Computed values

RPBE//rev-vdW-DF2 gives the reaction Ir(MeCp)(cod)* → Ir(cyclo[CCH2CH2CHCHCH2CH2CH])(MeCp)* + H* on Ir(111) precovered with 7.4 O per nm² (1.61 nm² cell, cod: 1,5-cyclooctadiene) (remark: it binds differently on the clean surface; the clean surface's value is doubtful) a transition-state destabilization relative to the clean surface, both energies referenced to the gas (positive = less stable) of 0.12 eV. HSE06 ΔSCF on r2SCAN+rVV10 geometries gives a Si atom (in ClH2Si; bonded to 2 H and Cl, and to O of the surface) of reacted SiH2Cl2 (split into ClH2Si (on La and O) and Cl (on La)) on hexagonal La2O3 with a bare (0001) surface (coverage 0.83 × 10¹⁴ cm⁻²) (remark: its lab check passed, but had no case like this; other products may be lower; a little less sure, as it converged slowly) an EB(Si 2p3/2) (adsorbate-free surface E_vac = 0, calibrated to one experimental line) of 106.56 eV.